Within transition-state theory on ωB97M-V//r²SCAN+rVV10, the reaction RuEt(CO)2* + H2 → RuH(CO)2* + C2H6 on methylated amorphous SiO2 (a model of SiOCH), with 2.8 Si-CH3 and 1.4 OH per nm², carrying the product of O-H* + RuCpEt(CO)2 → O-RuEt(CO)2* + CpH (1.45 nm² cell, gas at 10 Pa) (remark: not checked against measurements; one patch of a glass that a learned potential made; the adsorbed molecule has a nearly broken bond; the slab may have a lower form) is found to have a Arrhenius activation energy of the reaction from the adsorbed state (250 °C) of 0.10 eV and a log10 of the rate constant of the reaction from the adsorbed state in s⁻¹ (250 °C) of 11.4.
The reaction NH2* + CF3C2H4SH → C3H4F3S* + NH3 on NH2/NH-terminated amorphous Si3N4 (4.3 NH2/nm², 4.3 NH/nm²) (1.16 nm² slab cell, gas phase at 10 Pa) was studied in transition-state theory on optB88-vdW//r²SCAN+rVV10 (remark: r2SCAN+rVV10 missed its lab check on sticking probabilities; its edge-sharing tetrahedra may be unusually reactive; one patch of a glass that a learned potential made; the slab has a lower form), where its Arrhenius activation energy of the reaction from the adsorbed state (250 °C) equals 0.98 eV, its log10 of the rate constant of the reaction from the adsorbed state in s⁻¹ (250 °C) equals 2.3, its log10 of the reverse rate constant in s⁻¹ (250 °C) equals 1.1 and its log10 of the reaction probability per collision (250 °C) equals -7.8.
The reaction Ru(tmm)(CO)3 → C7H5O3Ru* + H* (by C-H scission; Ru(tmm)(CO)3 = tricarbonyl(trimethylenemethane)ruthenium) on bare W(110) (1.13 nm² cell, gas at 10 Pa) was studied in transition-state theory on rev-vdW-DF2//r²SCAN+rVV10 (remark: this method missed its lab check on sticking probabilities; the adsorbed molecule has a nearly broken bond), where its Arrhenius activation energy of the reaction from the adsorbed state (250 °C) equals 0.24 eV and its log10 of the rate constant of the reaction from the adsorbed state in s⁻¹ (250 °C) equals 11.2.
The reaction O-H* + Hf(MeCp)2Me(OMe) → O-Hf(MeCp)2Me* + MeOH (Hf(MeCp)2Me(OMe) = methoxo(methyl)bis(methylcyclopentadienyl)hafnium) at a full inhibitor layer of acetic acid (bound by AcOH + OH* → C2H3O2* + H2O; 6.7 per nm²), less one molecule per cell, on non-crystalline HfO2 with 6.7 surface OH groups per square nanometer (1.19 nm² slab cell, gas phase at 10 Pa) was studied in transition-state theory on r²SCAN+rVV10 (remark: not checked against measurements; a surface atom is drawn up, over an unknown barrier; an unconfirmed saddle; one patch of a glass that a learned potential made; with estimated vibrations), where its Arrhenius activation energy of the reaction from the adsorbed state (250 °C) equals 1.35 eV, its log10 of the prefactor of the reaction from the adsorbed state in s⁻¹ (250 °C) equals 10.8, its log10 of the rate constant of the reaction from the adsorbed state in s⁻¹ (250 °C) equals -2.2, its log10 of the reverse rate constant in s⁻¹ (250 °C) equals 7.5 and its log10 of the reaction probability per collision (250 °C) equals -14.9.